Computed values

Task: estimate the HSE06 result for oxygen vacancy near the a-SiO2/a-InGaZnO4 interface (model 2) (z = 1.8 Å into a-SiO2 (z = 0 at interface 2), bonding neighbors: 1 In, 1 Si) (remark: one site in one model; a metastable level; this method missed its lab check).
Answer: transition level above valence band of amorphous InGaZnO4 (+1/0) 2.20 eV, transition level below conduction band of amorphous InGaZnO4 (+1/0) 0.42 eV, transition level above valence band of amorphous SiO2 (+1/0) 3.03 eV and transition level below conduction band of amorphous SiO2 (+1/0) 4.45 eV